First-principles data

1. Sr2Pt2Cd [Immm], (001) surface: r2SCAN+rVV10 surface energy σ 0.9 J/m²
2. Fe2Pt5 [C2/c], (101) surface: DFT (r2SCAN) surface energy σ 1.8 J/m²
3. MnPd4 [Cmmm], (010) surface: DFT (r2SCAN) surface energy σ 1.6 J/m²
4. Ni3Sn(100) surface [Pmmn, orthorhombic], nonmagnetic calculation: DFT (r2SCAN) surface energy σ 1.6 J/m²
5. SmMoO4F(10-2) surface [P21/c, monoclinic]: DFT (r2SCAN) surface energy σ 0.4 J/m²
6. CaNiZn(10-11) surface [P-62m, hexagonal], nonmagnetic calculation: DFT (r2SCAN) surface energy σ 1.0 J/m²
7. HfTiAl(10-10) surface [P63/mmc, hexagonal]: DFT (PBEsol) surface energy σ 2.1 J/m²
8. MgCdZn2O4(230) surface [Pmn21, orthorhombic]: DFT (r2SCAN) surface energy σ 1.1 J/m²
9. MnNi7(100) surface [Fm-3m, cubic]: DFT (r2SCAN) surface energy σ 2.5 J/m²
10. Mg2CdO3(001) surface [I4/mmm, tetragonal]: r2SCAN+rVV10 surface energy σ 0.9 J/m²
11. manganese orthotellurate (Mn3TeO6) [R-3, rhombohedral], (10-11) surface plane: DFT (r2SCAN) surface energy σ 0.7 J/m²
12. GaAsF6(0001) surface [R-3, rhombohedral]: r2SCAN+rVV10 surface energy σ 0.1 J/m²
13. GeAsTe3 [P21/m], (20-1) surface: r2SCAN+rVV10 surface energy σ 0.3 J/m²
14. SrMg2F6(10-11) surface [P-31m, trigonal]: DFT (r2SCAN) surface energy σ 0.6 J/m²
15. La5Bi4Se(105) surface [Immm, orthorhombic]: DFT (r2SCAN) surface energy σ 0.5 J/m²
16. Nb2Te [P4/nmm], (001) surface: DFT (r2SCAN) surface energy σ 0.1 J/m²
17. Ti5Os(010) surface [C2/m, monoclinic]: DFT (r2SCAN) surface energy σ 2.2 J/m²
18. Na5WO4N [Cmc21], (111) surface: r2SCAN+rVV10 (remark: perhaps lowered by a distortion) surface energy σ 0.8 J/m²
19. LaGa2Al2(103) surface [I4/mmm, tetragonal]: DFT (r2SCAN) surface energy σ 0.8 J/m²
20. Y3Sb2Te(110) surface [I4/mmm, tetragonal]: DFT (r2SCAN) surface energy σ 0.5 J/m²
21. MnPt [P4/mmm], (110) surface: DFT (r2SCAN) surface energy σ 2.1 J/m²
22. Ta3N(11-21) surface [P6322, hexagonal]: DFT (r2SCAN) surface energy σ 2.5 J/m²
23. Tl3AsSe4(021) surface [Pnma, orthorhombic]: DFT (r2SCAN) surface energy σ 0.2 J/m²
24. Mn5Sn7(110) surface [I4mm, tetragonal]: DFT (r2SCAN) surface energy σ 0.8 J/m²